LaNi3Cu2 in #191 was studied in DFT (r2SCAN), where its Cu 3d orbital occupancy per atom equals 9.7 and its centre of gravity of the occupied Cu 3d states with respect to the Fermi energy equals -3.35 eV.

Within r2SCAN+rVV10, RbLaMgBr6 in #163 is found to have an electron effective mass m_n* (density of states) of 47 m₀, an effective density of states in the conduction band at 300 K of 8.1e+21 cm^-3, a splitting between the lowest and second-lowest conduction bands of 0.00 eV, a hole effective mass of 8.7 m₀, an effective hole mass for density of states calculations of 15 m₀ and an effective density of states at the valence band edge at 300 K of 1.4e+21 cm^-3.